First-principles data

formula  case  theory  remark  result
amorphous SiO2 with a surface OH density of 4.1 nm⁻²  C atom (in a molecule with no bond to the surface; bonded to 3 H and C; one of 4 alike) of intact adsorbed SiH2(NEt2)2, surface concentration Γ = 0.69 nm⁻²  HSE06 ΔSCF on r2SCAN+rVV10 geometries  not checked against measurements; one small patch, and a learned potential made the glass; the surface is metastable, as it has a lower form  core-level C 1s binding-energy shift (relative to C bonded to 3 H and C in gaseous SiH2(NEt2)2) -0.09 eV
hydroxylated monoclinic HfO2 (-111) facet with 2.3 terminal OH and 2.3 μ-OH groups per nm²  C atom (bonded to 3 H and O; one of 3 alike) of intact adsorbed SiPh(OMe)3, surface concentration Γ = 0.76 nm⁻²  PBEsol ΔSCF on r2SCAN+rVV10 geometries  not checked against measurements  core-level C 1s binding-energy shift (relative to C bonded to 3 H and O in gaseous SiPh(OMe)3) -0.98 eV
Cl-terminated Si(100)-(2×1) (one Cl per dimer atom)  C atom (in CH3; bonded to 3 H, and to Si of the surface) of reacted AlMe3 (split into C2H6AlCl (with Cl from the slab, with no bond to the surface) and CH3 (on Si)), surface concentration Γ = 0.85 nm⁻²  PBEsol ΔSCF on r2SCAN+rVV10 geometries  not checked against measurements; other products may be lower  C 1s core-level shift with respect to C bound to 3 H and Al in gaseous TMA -0.19 eV
bare Ru(0001)  C atom (in C14H16Ru; bonded to H, 2 C and Ru, and to Ru of the surface) of reacted Ru(EtCp)2 (split into C14H16Ru (on Ru) and 2 × H (on Ru)), coverage 0.99 per nm²  RPBE ΔSCF on r2SCAN+rVV10 geometries  not checked against measurements; other products may be lower  C 1s chemical shift ΔE_b against C with H, 2 C and Ru neighbours (the heavy ones at 1.43, 1.43 and 2.18 Å) in Ru(EtCp)2 vapour, corrected by adding the work function of the adsorbate-free substrate -0.36 eV
pristine surface of amorphous InGaZnO4  C atom (bonded to 3 H and N; one of 6 alike) of intact adsorbed SiH(NMe2)3, surface concentration Γ = 0.86 nm⁻²  PBEsol ΔSCF on r2SCAN+rVV10 geometries  not checked against measurements; one small patch, and a learned potential made the glass; at best metastable, as a reacted form is lower; a bond of the surface opens  C 1s CLS (ref.: C bonded to 3 H and N in SiH(NMe2)3 gas) 0.20 eV
clean RuAl(110) surface  C atom (bonded to H and 2 O, and to Ru of the surface) of intact adsorbed HCOOH, surface concentration Γ = 1.00 nm⁻²  PBEsol ΔSCF on r2SCAN+rVV10 geometries  not checked against measurements; at best metastable, as a reacted form is lower  shift in carbon 1s binding energy, after addition of the substrate's work function before adsorption, from that of carbon bonded to H and 2 O in HCOOH vapour -4.10 eV
0.5 ML O(3-fold hollow)/Mo(110)-(2×1)  C atom (in C4H10Al; bonded to 2 H, C and Al; one of 2 alike) of reacted AlEt3 (split into C4H10Al (on O) and C2H5 (on Mo)), surface concentration Γ = 0.89 nm⁻²  RPBE ΔSCF on r2SCAN+rVV10 geometries  not checked against measurements; other products may be lower  core-level C 1s binding-energy shift (relative to C bonded to 2 H, C and Al in gaseous AlEt3, after adding the adsorbate-free surface's work function) -1.18 eV
clean Si-Co-Si trilayer-terminated CoSi2(111)  C atom (bonded to 3 H and Si; one of 3 alike) of intact adsorbed SiMe3(NMe2), surface concentration Γ = 0.91 nm⁻²  PBEsol ΔSCF on r2SCAN+rVV10 geometries  not checked against measurements; the hole is probably overscreened in this small cell  C 1s core-electron binding energy shift (ΔCEBE) from C with 3 H and one Si as bonded neighbours in an isolated DMATMS molecule, adsorbate-free work function added -0.17 eV
(111) surface of iridium with 25% of its fcc hollows occupied by oxygen in a 2×2 superstructure  C atom (bonded to H, 2 C and Zr; one of 5 alike) of intact adsorbed ZrCp(NMe2)3, surface concentration Γ = 0.98 nm⁻²  r2SCAN ΔSCF on r2SCAN+rVV10 geometries  not checked against measurements  core-level C 1s binding-energy shift (relative to C bonded to H, 2 C and Zr in gaseous ZrCp(NMe2)3, after adding the adsorbate-free surface's work function) 0.31 eV; initial-state part of the C 1s shift (relative to C bonded to H, 2 C and Zr in gaseous ZrCp(NMe2)3, after adding the adsorbate-free surface's work function) 1.72 eV; final-state (screening) part of the C 1s shift (relative to C bonded to H, 2 C and Zr in gaseous ZrCp(NMe2)3, after adding the adsorbate-free surface's work function) -1.41 eV